HSE06 hybrid DFT predicts that an O vacancy near the interface of amorphous Al2O3 on bixbyite In2O3(001) (5.2 Å into the amorphous Al2O3 from interface 1, at a site bonded to 3 Al) (remark: one site in one model; one charge is only metastable; the defect moves or rebonds away from this site; not converged with the cell's size; this method missed its lab check) has an E(+1/0) − EV in bixbyite In₂O₃ of 4.15 eV, a transition level below conduction band of bixbyite In2O3 (+1/0) of -1.55 eV, a (+1/0) charge transition level above the VBM of amorphous Al₂O₃ of 4.11 eV and a thermodynamic transition level (+1/0), energy below the conduction band minimum of amorphous Al₂O₃ of 1.33 eV.